{"formula": "NEt3 adsorbed on bare TiN(100)", "case": "coverage 0.86 per nm², intact", "xc": "rev-vdW-DF2", "shortest adsorbate–surface N–Ti distance [Å]": 2.64}